Calculated properties

Crystal  Space group  Method  Remark  ΔH_mix relative to Hf₂ZrTiO₈ (P2) and Ge₂ZrTiO₈ (P2) [meV/atom]
monoclinic HfGeZrTiO₈  P2  hybrid DFT (HSE06)  doubtful: it includes the strain energy of another functional's geometry  7.359